Calculated properties

r2SCAN shifted to the HSE06 gap run on Hf2V2O8(SO4) [Cc, #9] finished: static index of refraction (electronic only) = 1.82, high-frequency dielectric constant ε_∞ = 3.31, n at 589 nm = 1.87, Δn (long-wavelength limit) = 0.029, birefringence Δn at 589 nm = 0.033, Abbe no. = 25
r2SCAN + spin-orbit coupling run on Sr(OH)Cl·4H2O [P-1] finished: hole-band spin splitting = 0.00 meV, coefficient α of the SOC-induced valence-band spin splitting = 0.00 eV Å, SOC-induced conduction-band spin splitting = 0.00 meV, conduction-band spin-splitting constant α = 0.00 eV Å
r2SCAN+U run on Tutton salt Rb2Mn(SeO4)2·6H2O finished: electron density-of-states effective mass = 0.40 m0, conduction-band effective DOS at 300 K = 6.4e+18 cm⁻³, gap to the next-higher conduction band in the same spin channel = 0.58 eV, energy offset to the CBM of the other spin channel = 0.06 eV, m_h* (DOS) = 11 m0, effective density of states for holes at T = 300 K = 8.7e+20 cm⁻³
r2SCAN+U shifted to the HSE06 gap run on KCoRhF6 [P312, #149] finished: n_⊥c (λ = 589 nm) = 1.55, index of refraction for c-polarized light (589 nm) = 1.50
r2SCAN+U run on Na2GaCrF8 [Cmmm] finished: average volume per atom = 12.5 Å³ per atom
DFT-r2SCAN run on LaEuCoH6 [F-43m, #216] finished: average volume per atom = 10.8 Å³ per atom
DFT-r2SCAN run on RhSb [P63/mmc, #194], 121Sb Mössbauer resonance finished: isomer shift at Sb nuclei (InSb standard) = 1.08 mm/s, Sb quadrupole interaction eQV_zz = -4.24 mm/s, main component V_zz of the EFG tensor at Sb = 9.68 ×10²¹ V/m², (V_xx − V_yy)/V_zz at the Sb site = 0.00
DFT-r2SCAN run on Pa2AsN2 [P-3m1, #164] finished: reflectivity at 450 nm = 42 %, reflectivity at 550 nm = 45 %, reflectivity at 633 nm = 43 %, reflectivity at 650 nm = 42 %
DFT-r2SCAN run on Tl2PtS2 [Pbam, #55] finished: Fermi-level DOS including spin-orbit effects = 0.016 per eV per atom
DFT-r2SCAN run on YScInGa [P4mm] finished: interband ε_2 at 3 eV = 13, interband ε_2 at 5 eV = 8.1
DFT-r2SCAN run on MgIr2Si [Fm-3m, #225], 193Ir Mössbauer resonance finished: δ(Ir) relative to metallic Ir = -0.81 mm/s, quadrupole splitting ΔE_Q of Ir = 0.00 mm/s
DFT-r2SCAN run on La2Pd17 [R-3m, #166] finished: L* = 80, CIELAB a* = 2, yellowness (b*) = 2, C* = 3